DFT results

* SnPSe3 (space group P21/c, #14), S at the Se position (S_Se) (site 2 of 3), 1/24 substitution: DFT (PBEsol) substitution energy -0.20 eV
* Sr3Cu2O5 (space group Immm): MACE-MPA-0 (machine-learned potential) lowest optical phonon at the zone centre (negative if imaginary) 79.91 cm⁻¹
* In2S (space group R-3m, #166), neutral In self-interstitial (In_i), supercell of 24 atoms: r2SCAN meta-GGA density of states within about 0.4 eV of the Fermi level 0.293 states/eV per atom
* NbW4Mo (space group Cmm2), (100) surface, 9.5 Å film: EV93 work function 3.56 eV
* MgScZr2 (space group P4mm, #99), (110) surface plane, 4.5 Å thick film: DFT (PBEsol) work function 3.60 eV
* NiCu2 (space group P-3m1, #164): DFT-LDA volume 10.5 Å³ per atom
* Ta11NbSe48I4 (space group P2): r2SCAN meta-GGA hole mass (harmonic mean over directions) 0.898 m_e, highest zone-centre vibration of the computed cell 311.1 cm⁻¹
* ordered Cd0.625Zn0.375Se0.25Te0.75 (space group R3m, #160), neutral Cd-site vacancy (V_Cd) (site 4 of 5), supercell of 48 atoms: r2SCAN meta-GGA mean outward shift of the defect site's first shell of neighbours -0.289 Å, largest shift of a host atom 0.320 Å
* Ti2TaGe6 (space group C222), (001) surface, 20.2 Å film: rev-vdW-DF2 work function 4.06 eV
* ordered Hf0.5Zr0.5As0.5P0.5 (space group R3m, #160), (11-20) surface plane, 3.7 Å thick film: DFT (PBEsol) density of states within about 0.2 eV of the Fermi level 0.596 states/eV per atom
* ordered Ta0.5Nb0.5C (space group P-6m2, #187), Mn at the Nb position (Mn_Nb), 1/8 substitution: DFT-LDA density of states within about 0.4 eV of the Fermi level 0.423 states/eV per atom, spin polarisation near the Fermi level 3.07 %, net spin moment of the cell 3.227 μB, largest spin moment on one atom 2.811 μB
* ordered In2Se0.25S0.75 (space group Cm, #8): HSEsol density of states within about 0.4 eV of the Fermi level 0.194 states/eV per atom, energy of mixing from In2Se and In2S in the Cmcm structure 2.967 meV/atom